Computed values

Q: What does r2SCAN give for AgLi2PSe4 [I-42m]?
A: The formation energy from the elements is -0.66 eV/atom.

Task: estimate the PBEsol result for Na2LaBiSe4 [P2/m].
Answer: formation energy from the elements -1.22 eV/atom

Task: estimate the PBEsol result for Ta5Se4 [I4/m].
Answer: formation energy from the elements -0.55 eV/atom

Q: What does MACE-MPA-0 (machine-learned potential) give for ScNbCo4 [F-43m]?
A: The formation energy from the elements is -0.22 eV/atom.

Task: estimate the MACE-MPA-0 (machine-learned potential) result for AlNiRu [Cmcm, No. 63].
Answer: formation energy from the elements -0.27 eV/atom

Task: estimate the r2SCAN result for Ga₂CO [R-3m, No. 166].
Answer: formation energy from the elements -0.49 eV/atom

Q: What does mBEEF give for Pb3Sn3S4Se2 [C2/m] (remark: doubtful: it includes the strain energy of another functional's geometry)?
A: The formation energy from the elements is -0.41 eV/atom.

Task: estimate the r2SCAN result for LaYO2Te [I4mm].
Answer: formation energy from the elements -3.27 eV/atom